First-principles data

[r2SCAN+rVV10] Pd2 Sc1 (No. 180): area-averaged γ of the equilibrium crystal shape (ECS) = 1.88 J m-2, relative area of the most exposed facet family in the Wulff construction = 39 %, equilibrium crystal shape (ECS) flatness = 1, elongation of the equilibrium crystal habit = 1.02, particle sphericity from the Wulff construction = 0.97, energy of formation of a 5 nm nanocrystal = -0.627 eV per atom
[HSE06] Mn2GeTe4 (Pnma): calculated band-gap energy = 0.00 eV
[r2SCAN+rVV10] B1 Li1 Se2 (No. 122): formation enthalpy = -0.67 eV per atom
[r2SCAN] Ba2 Cd1 O3 (No. 36): magnetization M = 0.00 μB/atom
[r2SCAN] Al1 Sc1 (No. 166) (remark: the magnetic order is undecided): magnetization M = 0.14 μB/atom
[r2SCAN+rVV10] Al2 Ga2 Ge1 Sb2 Te1(301̄) surface (No. 5): surface formation energy = 0.74 J m-2
[r2SCAN+rVV10] Ba5 Hg3 O1 (No. 123): calculated density = 7.07 g/cm³, signed distance to the hull of all other phases (positive above) = 26 meV atom⁻¹, cohesive energy = 2.82 eV per atom, N(EF) = 0.59 per eV per atom
[r2SCAN] C6 Re1 W5 (No. 189): G-modulus = 313 GPa, tensile modulus = 749 GPa
[PBEsol] Cd1 Cs2 Pt1 (No. 164): cell volume per atom = 39.6 Å^3/atom
[r2SCAN] Sc2GeS (R-3m): bulk elastic modulus = 86 GPa
[r2SCAN+rVV10] Li3NbS4 (I-43m): G-modulus = 32 GPa, tensile modulus = 79 GPa
[r2SCAN+rVV10] AsTe5 (Cmmm): calculated density = 6.55 g/cm³, signed distance to the hull of all other phases (positive above) = 84 meV atom⁻¹, cohesive energy = 2.52 eV per atom, N(EF) = 0.49 per eV per atom
[r2SCAN+rVV10] RbLa2InGeTe2 (P63/mmc): formation enthalpy = -1.20 eV per atom
[r2SCAN+rVV10] S3 Tl2(0001) surface (No. 166): VBM depth below vacuum = 6.69 eV
[HSE06] Cd3 Hg1 O14 Ta4 (No. 53): magnetization M = 0.00 μB/atom
[r2SCAN] AgAu2Sc2InO6 (C2/m): formation enthalpy = -2.04 eV per atom
[r2SCAN] Na2IrN (Immm): bulk elastic modulus = 70 GPa
[PBEsol] C3 Ta2 Zr1 (No. 12): calculated band-gap energy = 0.00 eV
[r2SCAN] HfTaB4 (P6/mmm): cell volume per atom = 9.5 Å^3/atom
[r2SCAN] Al1 Cs1 Pd5 S2 (No. 123): calculated density = 7.31 g/cm³, signed distance to the hull of all other phases (positive above) = 22 meV atom⁻¹, cohesive energy = 4.13 eV per atom, N(EF) = 0.67 per eV per atom
[r2SCAN] Cu2 Hf1 Rb2 Te4 (No. 132): ε∞ (r2SCAN) = 5.85
[r2SCAN] Al3 Ge4 Ru8 Si3 (No. 99): G-modulus = 115 GPa, tensile modulus = 292 GPa
[PBEsol] Mg2 Zr1 (No. 164): formation enthalpy = 0.02 eV per atom
[r2SCAN+rVV10] Be2 C2 Si1 (No. 115): formation enthalpy = -0.07 eV per atom